First-principles data

At the r²SCAN level, the (110) surface of Mg3La [Fm-3m] (5.3 Å film) shows a density of states within about 0.2 eV of the Fermi energy of 0.776 states/eV per atom.
At the GGA-PBE level, the (11-20) face of rhombohedral platinum telluride (PtTe) [R-3m] (5.9 Å thick film) shows a density of states within about 0.2 eV of the Fermi energy of 0.612 states/eV per atom.